| Compound | Case | Theory | Remark | Result |
|---|---|---|---|---|
| clean anatase TiO2(101) | surface Ti atom (bonded to 5 O, and to O of the adsorbate; 0.6 Å below the adsorbate-free surface's top heavy atom) beside intact adsorbed MoO2Cl2, coverage 0.86 per nm² | r²SCAN+rVV10 | partly dissociated, with a bond stretched by over 18% | minimum bond distance r_min(Ti–O) 1.81 angstrom; Ti-O bond length (max) 2.07 angstrom; substrate–adsorbate bond distance d(Ti–O) 2.17 angstrom |
| TiN(111), with a full layer of O in the places of the next N, and H on one O in three | surface Ti atom (bonded to 3 O, and to 2 F and Cl of the adsorbate; 1.2 Å above the adsorbate-free surface's top heavy atom) beside reacted ClF3 (split into Cl (on Ti), 2 × F (on Ti) and HF (with H from the slab, with no bond to the surface)), coverage 1.08 per nm² | r²SCAN+rVV10 | an idealized termination; other products may be lower | minimum bond distance r_min(Ti–O) 2.05 angstrom; Ti-O bond length (max) 2.38 angstrom; shortest Ti(surface)–F(adsorbate) bond length 1.78 angstrom; maximum Ti–F bond distance to the adsorbate 1.79 angstrom; substrate–adsorbate bond distance d(Ti–Cl) 2.24 angstrom |